Calculations on a Zn atom (bonded to 4 O at 1.84 to 2.46 Å) in amorphous gallium-zinc oxide (1:5 Ga:Zn) (defect-free, melt-quenched sample 4) with LAK on r2SCAN geometries (remark: such values missed their lab check; a learned potential made the glass) yield a quadrupole coupling C_Q of ⁶⁷Zn of 47.9 MHz.
With r²SCAN, we obtain for a Zn atom (bonded to 3 O and 1 H; to 4 O without the defect; 1.83 Å from the defect) at an O vacancy holding one H (charge +1; as H on metal; the missing O was bonded to 1 Ga and 3 Zn; nearest metals Zn at 1.9 Å, Zn at 1.9 Å, Ga at 2.0 Å, Zn at 2.4 Å and Zn at 3.7 Å) in amorphous Ga-Zn oxide (Ga:Zn = 1:1) (remark: such values missed their lab check; a learned potential made the glass) a quadrupole coupling C_Q of ⁶⁷Zn of 24.9 MHz and a field-gradient asymmetry η of 0.85.
With HSE06 on r2SCAN geometries, we obtain for a Zn atom (bonded to 4 O; 3.54 Å from the defect) at interstitial H (charge +1; as a hydroxyl; nearest metals Zn at 2.4 Å, Zn at 2.4 Å, Zn at 2.5 Å, Zn at 2.6 Å and In at 2.8 Å) in amorphous In-Zn oxide (In:Zn = 1:2) (remark: such values missed their lab check; a learned potential made the glass) a quadrupole coupling C_Q of ⁶⁷Zn of 25.4 MHz.
Calculations on a Zn atom (bonded to 5 O; 3.28 Å from the defect) at an O vacancy with one H 2.3 Å away (charge -1; as H on metal; the missing O was bonded to 1 In and 4 Zn; the metals nearest to the vacant site are Zn at 1.5 Å, Zn at 1.7 Å, Zn at 2.0 Å, Zn at 2.4 Å and In at 2.4 Å) in amorphous indium-zinc oxide (1:5 In:Zn) with HSE06 on r2SCAN geometries (remark: such values missed their lab check; a learned potential made the glass; it may ionize in a larger cell; metals trap two of the electrons, and in HSE06 such forms are almost never as stable as charge +1) yield a quadrupole coupling C_Q of ⁶⁷Zn of 17.2 MHz.
Calculations on a Zn atom (bonded to 4 O; 3.29 Å from the defect) at an O vacancy holding one H (charge +1; as H on metal; the missing O was bonded to 2 Ga and 1 Zn; nearest metals Zn at 1.9 Å, Ga at 2.0 Å, Ga at 2.4 Å, Zn at 3.2 Å and Ga at 3.3 Å) in amorphous gallium-zinc oxide (1:2 Ga:Zn) with LAK on r2SCAN geometries (remark: such values missed their lab check; a learned potential made the glass) yield a quadrupole coupling C_Q of ⁶⁷Zn of 21.2 MHz.